monoclinic Ga2Al3O8 [C2/m] | DFT-PBEsol | computed band gap: 0.00 eV